PBEsol on HSE06 geometries gives the Mg-F pair (Mg_Hf–F_O) in baddeleyite-type hafnia (charge 0, spin 1/2, on the O site with 3 Hf at a mean 2.08 Å, about C1 symmetry, nucleus: Hf with 7 O at 2.04 to 2.23 Å, 2.23 Å from the atom with the most spin) (remark: this charge is never the stable one; the isotropic part lacks core polarization) an isotropic ¹⁷⁷Hf hyperfine coupling a of -14.0 MHz and an axial ¹⁷⁷Hf hyperfine coupling b (A∥ = a + 2b) of -0.25 MHz.